Computed values

Al2O3, film with its surfaces parallel to the (0001) planes, about 9 Å thick by r2SCAN+D3(BJ) => calculated direct gap Eg,dir 5.712 eV
trigonal PtS2 (space group P-3m1), two-dimensional crystal, 2 layers by DFT-HSE06 => calculated direct gap Eg,dir 1.877 eV
CdHgSe2 (space group P3m1), (11-20) surface, 6.6 Å film by DFT-HSE06 => calculated direct gap Eg,dir 2.131 eV
rhombohedral CaF2HfO2 (space group R3m) by HSE06@PBE => calculated direct gap Eg,dir 7.683 eV
rhombohedral Cl6PbTi (space group R3) by PBE+D3(BJ) => calculated direct gap Eg,dir 2.015 eV
rock-salt ClNa(110) surface, 11.9 Å film by DFT-HSE06 => calculated direct gap Eg,dir 5.590 eV [measured: bulk ClNa (ClNa structure, Fm-3m): band gap 8.61 eV]
GeBiSbTe4 (space group R3m) by HSEsol => calculated direct gap Eg,dir 0.625 eV [measured: GeBiSbTe4 (trigonal, R-3m): band gap 0.2 eV]
trigonal GeSeSn2Te2 (space group P3m1) by DFT-PBE => calculated direct gap Eg,dir 0.376 eV